First-principles data

crystal of WS₂ grown at anion share 0.6 and a temperature of 900 °C, with tantalum doping of 10^20.7 per cm³; VASP (PBEsol with hybrid band edges) (remark: in holes, at the solubility limit); log₁₀ of the upper limit on doping in cm⁻³: 19.92